First-principles data

CuGePS (R3m), (11-20) surface plane by the study of adsorption in HSE06+D4 (starting from r²SCAN's structures) → adsorption energy ΔE_H calculated with HSE06+D4 -0.20 eV
ScY3O6 (Ia-3) by derived from a search for surface states (r²SCAN) → surface band gap as a percentage of the bulk gap at the semi-local level 85 %
ZrLaSb (I4/mmm) by r2SCAN → bulk modulus 72 GPa
KP3O8 (P-3) by r2SCAN → magnetization M 0.00 μB per atom
ordered Cd0.5Zn0.5SiP2 (I-4), Si-site In by the study of a defect (r²SCAN, against HSE06's band edges) → energy of formation of the defect with the Fermi energy at the gap centre, in the growth limit that favours it 0.49 eV
β-Li3BN2, (10-4) surface plane by r2SCAN → γ_surf 0.78 J/m^2
NiMgTb (Cmcm), (010) surface plane by r2SCAN (remark: on (010), next to Mg) → r2SCAN activation energy for CH4 dissociation from the gas phase 1.823 eV, CH4 dissociation TS energy (r2SCAN) 1.82 eV
Y2SrSe4 (Pnma) by r²SCAN+rVV10 → shear modulus μ 29 GPa, elastic modulus 74 GPa